Simulation summary

Eliashberg theory (on r²SCAN's linear response, with PBEsol's spin-orbit correction) predicts that OSnTi3 [Cmcm] has a r2SCAN electronic specific heat coefficient γ, including any spin-orbit correction of 15.05 mJ/(mol K²), an anisotropic Eliashberg Tc (r2SCAN, with any spin-orbit correction) of 8.7 K, a λe-ph of 0.83, an isotropic Eliashberg Tc (r2SCAN, SOC-corrected where applicable) of 7.6 K, a spread of the SC gap Δ(k) over the FS (r2SCAN, incl. any SOC correction) of 89 % and a defect-free London length λL calculated with r2SCAN, including the spin-orbit correction if any of 83 nm. r2SCAN predicts that MgRuO4 [P2/c] has a crystal density of 4.89 g/cm³, a decomposition energy (negative if stable) of 43 meV atom⁻¹ and a cohesive energy of the solid of 4.83 eV per atom. AMSET without the carriers' screening of phonons (r²SCAN's bands fitted to HSE06's, with spin-orbit coupling) gives ZnBe2Te3 [Cc] an AMSET-calculated electron mobility μe at room temperature of 185 cm²/Vs, an AMSET power factor at room temperature and optimal electron doping of 17.1 μW/(cm K²), an AMSET-predicted Seebeck coefficient α at room temperature for 10¹⁹ cm⁻³ electron doping of -279 μV K⁻¹, a maximum n-type thermoelectric figure of merit at room temperature for an assumed κL of 0.36, an electron drift mobility along the second-best axis at room temperature from AMSET of 240 cm²/Vs and a Fröhlich scattering rate for electrons in the pristine material at room temperature of 20.0 per ps. r2SCAN predicts that C4HfTa3 [R-3m] has a spin polarization P of the electric current (P < 0 for minority spin) of 0.00 %, a smallest principal value of the plasma frequency tensor of 5.65 eV, a free-carrier plasma frequency along the direction where it is highest of 6.23 eV, a ρλ of 10.7 10⁻¹⁶ Ω m², a resistivity times electron mean free path along the axis where the product is smallest of 10.2 10⁻¹⁶ Ω m² and a highest ρλ among the transport axes of 11.9 10⁻¹⁶ Ω m². HSE06 predicts that Cu2ZnSiTe2Se2 [C2] has a theoretical Eg of 1.4 eV. r2SCAN gives Co3Ga7 [Im-3m] a heat of formation of -0.1 eV per atom. r2SCAN gives the (210) surface of CaRhIn [Pnma] a WF of 3.6 eV. HSE06 predicts that As2CaO8Sn [C2/m] has a theoretical smallest direct band-gap energy Eg,dir of 4.40 eV and a theoretical fundamental gap including spin–orbit effects of 4.30 eV.